amorphous Ga2O3, O atom (bonded to 3 Ga; 3.12 Å from the defect) at interstitial H (charge -1; as H on metal; nearest metals Ga at 1.5 Å, Ga at 2.5 Å, Ga at 2.8 Å, Ga at 3.0 Å and Ga at 3.2 Å)
functional: HSE06 on r2SCAN geometries
remark: such values missed their lab check; a learned potential made the glass; usually not the lowest form at this charge; includes a lasting rearrangement of the glass
oxygen-17 quadrupolar coupling C_Q: 4.95 MHz